1. rutile TiO2 (P42/mnm): r2SCAN with independent particles and HSE06's gap, where absorption reaches 1 per μm (remark: 0.49 eV above the gap) photon energy at which the absorption coefficient reaches 1 μm⁻¹ 3.93 eV
2. rhombohedral hafnium indium gallium carbide Hf4InGaC2(10-17) slab (R3m, no. 160): r2SCAN γ_surf 1.7 J/m2
3. trigonal titanium tin oxide Ti2SnO6 (P-31m, no. 162): r2SCAN ρ 5.33 g/cm3, energy above the convex hull of competing phases 45 meV/atom, cohesion energy 6.09 eV atom⁻¹
4. tetragonal Nb-Bi compound Nb6Bi (P4/nmm, no. 129): r2SCAN E_form 0.0 eV atom⁻¹
5. monoclinic Cs2Te2Se (Cc, no. 9), temperature: 300: Boltzmann equation in PET-MAD, on a structure that the potential relaxed and DFT didn't average phonon broadening relative to mode frequency at 300 K from the BTE with a machine-learning force field 6.38 %
6. orthorhombic GaGeSiP (Pmn21, no. 31): r2SCAN+rVV10 average volume per atom 21 Å3/atom
7. orthorhombic rubidium iridium tantalum oxide RbIrTaO6(001) slab (Imm2, no. 44): r2SCAN (remark: may be polar) γ_surf 0.8 J/m2
8. cubic zirconium palladium antimonide Zr3Pd3Sb4 (I-43d, no. 220): r2SCAN net spin moment 0.0 Bohr magnetons per atom
9. tetragonal gold indium tin telluride AuInSnTe4 (I-4, no. 82), temperature: 900, bands: hse06, carriers: electrons, doping: 19: perturbation theory (r2SCAN) AMSET input high-frequency relative permittivity 12.9
10. orthorhombic Ge3O3N2 (Cmc21, no. 36), temperature: 300, bands: hse06, carriers: electrons, doping: 19: strained cells' stresses (r2SCAN) P-wave modulus M as provided to AMSET 130 GPa
11. orthorhombic RbGeF3 (Pna21, no. 33): r2SCAN net spin moment 0.0 Bohr magnetons per atom
12. cubic cobalt osmium zinc boride Co20Os2ZnB6 (Fm-3m, no. 225): revTPSS (remark: the magnetic order is undecided) maximum magnetic moment on an individual atom 1.31 μ_B, spontaneous magnetization 0.76 T, magnitude of the spin polarisation of the Fermi-level density of states 5 %
13. rhombohedral cadmium aluminum oxide CdAl2O4 (R-3, no. 148): HSE06 computed VBM–CBM gap 4.5 eV
14. orthorhombic sodium copper oxide NaCuO2 (Cmcm, no. 63), temperature: 300: HSE06 highest principal lattice thermal conductivity at 300 K from the Peierls–Boltzmann equation with the HSE06 hybrid functional 15.48 W/m-K, orientation-averaged phonon thermal conductivity at 300 K excluding phonon-isotope scattering (BTE with the HSE06 hybrid functional) 7.40 W/m-K, four-phonon scattering fraction for heat-carrying phonons at 300 K (BTE, HSE06) 17.1 %, mean free path above which phonons carry half of the heat at 300 K (Boltzmann transport, HSE06) 6.8 nm, BTE-calculated a-axis lattice thermal conductivity κL at T = 300 K at the HSE06 level 2.70 W/m-K, b-axis lattice thermal conductivity at 300 K (HSE06, phonon BTE) 3.79 W/m-K
15. orthorhombic ZnGa2As2S (Imm2, no. 44): r2SCAN average volume per atom 22 Å3/atom
16. MgNiO2 (Fd-3m): r2SCAN+U elastic shear modulus 121 GPa, Young modulus 300 GPa
17. trigonal Li-Ga-Al compound Li5Ga2Al2 (P-3m1, no. 164): PBEsol B0 43 GPa
18. hexagonal lanthanum nickel phosphide La2NiP2 (P63/mmc, no. 194): Meep, on r2SCAN ER of the wire-grid polarizer (WGP) at 248 nm 32.7 dB, wire-grid polarizer transmittance at 248 nm 44 %
19. trigonal magnesium zinc antimonide Mg5ZnSb4 (P3m1, no. 156), temperature: 300, bands: hse06, carriers: electrons, doping: 19: r2SCAN's bands fitted to HSE06's (with spin-orbit coupling) band gap used in the calculation (HSE06 with spin-orbit coupling) 0.20 eV
20. hexagonal zinc sulfide ZnS (P63/mmc, no. 194): HSE06 E_form -0.8 eV atom⁻¹ [expt.: ZnS (phase not stated): formation enthalpy = -201.8 kJ/mol (298 K)]
21. rhombohedral hafnium telluride Hf2Te3 (R3m, no. 160): r2SCAN+rVV10 elastic shear modulus 19 GPa, Young modulus 47 GPa
22. trigonal scandium titanium nitride Sc2TiN2 (P-3m1, no. 164): r2SCAN+D4 ρ 4.23 g/cm3, energy above the convex hull of competing phases 104 meV/atom, D(EF) 0.29 per eV per atom
23. orthorhombic potassium bismuth fluoride KBiF4 (Pnma, no. 62): r2SCAN net spin moment 0.0 Bohr magnetons per atom
24. trigonal silver telluride AgTe (P-3m1, no. 164): r2SCAN+rVV10 net spin moment 0.0 Bohr magnetons per atom